First-principles data

Formula	Space group	Theory	Shear elastic modulus [GPa]	Young's modulus [GPa]	Poisson's coefficient ν	Crystallographic density Dx [g/cm³]	Hydrostatic bulk modulus [GPa]	AU
SrSc4	I4/mmm, tetragonal	DFT (r2SCAN)	22.0	55.2	0.25	3.00	36.8	0.98